At the rev-vdW-DF2//r2SCAN+rVV10 level, the reaction O-Mn(C5H5)* + H2O → O-Mn(OH)* + CpH (co-reactant's ligand exchange; following O-H* + MnCp2 → O-Mn(C5H5)* + CpH; the grafted Mn is bonded to one O and one OH of the surface) on α-cristobalite SiO2(101) with 4.9 Q3 silanols (single Si-OH) per nm² (1.63 nm² cell) (remark: not checked against measurements; the reference surface isn't in its lowest form; the reference surface relaxed to a lower form) shows an adsorption energy before reaction (negative if bound) of -0.68 eV, a reaction energy (from the separated reactants to the separated products) of 0.07 eV, a reaction energy (from the separated reactants to the adsorbed products, before desorption) of -0.66 eV and a desorption energy of the gaseous product of 0.73 eV.